At the r2SCAN level, BaLa2In6 in P6/mmm shows a nearest-neighbour In–In distance of 2.83 Å, a minimum La–In interatomic distance of 3.53 Å and a minimum Ba–In interatomic distance of 3.58 Å.
At the r2SCAN+rVV10 level, C7H3NO5W in P2_1/c shows an occupation n_2p per N atom of 3.6, a barycentre of the filled part of the N 2p band referenced to the valence band edge E_v of -4.86 eV, an occupation n_1s per H atom of 0.6 and a barycentre of the filled part of the H 1s band referenced to the valence band edge E_v of -6.27 eV.
At the r2SCAN level, Sc4Cu3Ag in Pmmm shows a Sc 3d projected DOS at the Fermi level (states/eV per Sc atom) of 0.81, a Cu 3d projected DOS at the Fermi level (states/eV per Cu atom) of 0.11 and an Ag 4d projected DOS at the Fermi level (states/eV per Ag atom) of 0.059.
At the r2SCAN+rVV10 level, C2H5CdN3O5S in P-1 shows a linear pressure coefficient of E_g of -30.3 meV/GPa, a calculated volume deformation potential of the band gap a_V of 0.65 eV and a bulk modulus of elasticity of 21.5 GPa.
At the r2SCAN level, Sc2Sn5 in Pmmn shows a L* of 83, an a* of 3, a CIELAB b* of 2 and a C* value in CIELAB color space of 3.
At the r2SCAN level, La6Au5Zn in Immm shows a minimum La–Au interatomic distance of 3.12 Å and a minimum La–Zn interatomic distance of 3.28 Å.
At the r2SCAN+U+rVV10 level, (NH4)2Mn(SO4)F3 in P21/c shows an enthalpy of formation of -1.34 eV per atom.
According to r2SCAN, Au2Y in I4/mmm has an Y 4d projected DOS at the Fermi level (states/eV per Y atom) of 0.54 and an Au 5d projected DOS at the Fermi level (states/eV per Au atom) of 0.031.
At the r2SCAN level, BaF6Nb in P-1 shows an atomic volume of 14.7 A^3/atom.
At the r2SCAN level, AuCa6Ga5 in Cmmm shows a Bader volume averaged over Ca sites of 14.6 Å^3, a Bader volume averaged over Au sites of 36.0 Å^3 and a Bader volume averaged over Ga sites of 33.2 Å^3.
According to r2SCAN, Ca4Au5Si3 in Cm has a minimum Au–Si interatomic distance of 2.50 Å, a nearest-neighbour Si–Si distance of 2.53 Å, a minimum Ca–Au interatomic distance of 2.97 Å and a minimum Ca–Si interatomic distance of 3.06 Å.
According to r2SCAN, SrAg2ScF8 in P-1 has a largest sphere-integrated spin magnetic moment of 0.33 μB.
According to r2SCAN+rVV10, C12H8ClNO2S2 in P-1 has an occupation n_2p per C atom of 2.8, a barycentre of the filled part of the C 2p band referenced to the valence band edge E_v of -5.10 eV, an occupation n_1s per H atom of 0.7, a barycentre of the filled part of the H 1s band referenced to the valence band edge E_v of -6.13 eV, an occupation n_2p per O atom of 4.4 and a barycentre of the filled part of the O 2p band referenced to the valence band edge E_v of -4.22 eV.
At the r2SCAN level, Cu2Sn3Sr2 in Cmcm shows an occupation n_3d per Cu atom of 9.8, a band center ε_3d − E_F of occupied Cu states of -2.64 eV, an occupation n_5s per Sn atom of 1.6, a band center ε_5s − E_F of occupied Sn states of -7.23 eV, an occupation n_5p per Sn atom of 3.4 and a band center ε_5p − E_F of occupied Sn states of -2.10 eV.
According to r2SCAN, B2CsPt2 in C2/m has a V_zz at the Cs nucleus of -22.5 ×10²¹ V/m², a η of the EFG at Cs of 0.01, a magnitude of the Cs quadrupole coupling constant of 1.87 MHz, a max. NQR freq. (Cs) of 0.400 MHz, a V_zz at the B nucleus of 2.52 ×10²¹ V/m² and a η of the EFG at B of 0.31.
According to r2SCAN shifted to the HSE06 gap, O4TiZr in P2_1/c has a refractive index for 589 nm light polarised at an angle of 28° to the a-axis of 2.28, a b-axis refractive index at 589 nm of 2.29 and an index of refraction at 589 nm for light polarized 51° from the c-axis of 2.43. Experiment gives O4TiZr (Pbcn) a refractive index of 2.2 (film, at 500 nm).
According to r2SCAN, BaLiO4P in P6_3 has a valence-band hole effective mass within the ab plane of 24 m₀ and a c-axis hole effective mass of 3.0 m₀.
According to r2SCAN+rVV10, BaS2Sn in Pm has a Bader volume averaged over Ba sites of 25.6 Å^3, a Bader volume averaged over Sn sites of 25.1 Å^3 and a Bader volume averaged over S sites of 30.4 Å^3.
At the r2SCAN level, LaScZnGa in F-43m shows an atomic volume of 22.8 A^3/atom.
According to r2SCAN, Sc2IrSi in P21/m has a L* of 75, an a* of 2, a CIELAB b* of 3 and a C* value in CIELAB color space of 3.
According to r2SCAN, Ca2YAg2Al7 in R-3m has a Bader volume averaged over Ca sites of 14.2 Å^3, a Bader volume averaged over Y sites of 17.6 Å^3, a Bader volume averaged over Ag sites of 25.1 Å^3 and a Bader volume averaged over Al sites of 20.3 Å^3.
At the r2SCAN level, Al3Ba2Pd in P6_3/mmc shows a R at λ = 450 nm of 56 %, a R at λ = 550 nm of 48 %, a R at λ = 633 nm of 48 % and a R at λ = 650 nm of 48 %.
According to r2SCAN, Nb2Al in P42/mnm has a Nb 4d projected DOS at the Fermi level (states/eV per Nb atom) of 0.77 and an Al 3p projected DOS at the Fermi level (states/eV per Al atom) of 0.13.
At the r2SCAN+U level, Fr3Ni2F7 in I4/mmm shows a mean Ni spin magnetic moment including the spin polarization it induces of 2 μB.
At the r2SCAN+rVV10 shifted to the HSE06 gap level, Br6InIr in C2 shows a refractive index at 589 nm nearly normal to the ab plane of 2.18, a refractive index for 589 nm light polarised at an angle of 4° to the a-axis of 2.30 and a b-axis refractive index at 589 nm of 2.30.
According to r2SCAN+rVV10, Br6SrTh in C2/m has an enthalpy of formation of -2.08 eV per atom.
According to r2SCAN, Zr4Co2In3Sn2 in P2/m has an intraband plasma frequency of 2.49 eV, a square root of the mean-square Fermi velocity of 3.26 ×10⁵ m/s, a ρ_0λ product of 27.6 ×10⁻¹⁶ Ω m², a lowest Drude plasma frequency of 2.00 eV, a maximum plasma frequency of 3.07 eV and a product of resistivity and electron mean free path along the most favourable axis of 18.1 ×10⁻¹⁶ Ω m².
At the r2SCAN level, In4Rh5Sn in P4/mmm shows a ⟨ε_2^inter⟩ (800–2500 nm) of 17.
According to r2SCAN, InNb(PO4)2(SO4) in Cc has an energy above the convex hull of 35 meV/atom, an atomisation energy per atom of 5.30 eV per atom and a density ρ of 3.28 g cm⁻³.
At the r2SCAN level, AuIn3Y8 in P6_3mc shows a V_zz at the In nucleus of -4.95 ×10²¹ V/m², a η of the EFG at In of 0.79, a magnitude of the In quadrupole coupling constant of 92.5 MHz and a max. NQR freq. (In) of 14.6 MHz.
At the r2SCAN+U shifted to the HSE06 gap level, Mg3Mn2O14Si4 in C2/c shows an E_onset (direct absorption, α = 1/μm) of 4.09 eV, a calculated energy difference ΔE (absorption onset minus band gap) of 0.15 eV, an E_onset (direct absorption, α = 10/μm) of 5.13 eV, an optical absorption coefficient for vertical transitions at a wavelength of 589 nm of 0.00 per μm and a theoretical maximum power conversion efficiency of a 0.5 μm thick solar cell from direct absorption of 0.0 %.
According to r2SCAN+U, Ba2Cu6O13Sr2Y2 in Fmm2 has a Bader volume averaged over Ba sites of 23.0 Å^3, a Bader volume averaged over Sr sites of 17.1 Å^3, a Bader volume averaged over Y sites of 11.8 Å^3, a Bader volume averaged over Cu sites of 11.8 Å^3 and a Bader volume averaged over O sites of 12.9 Å^3.